According to r2SCAN+U, MoV2O4 in #91 has a shear modulus of 47 GPa and a Young's modulus (Y) of 129 GPa.
According to r²SCAN, AlPtLa in #187 has an atomic volume of 23 Å³ per atom.
At the r²SCAN level, AgBa in #166 (spin-unpolarized) shows a calculated band gap of 0.0 eV.
According to PBEsol+DMFT at 600 K with a fixed double counting, L10 PtFe (double counting: fixed, bands: pbesol, kelvin: 600) has a magnetic-ion character at the poorer band edge in DMFT, set to 0 if gapless or if a wide band determines the gap of 0.00 % and a mean long-time local moment on iron in dynamical mean-field theory of 2.66 Bohr magnetons.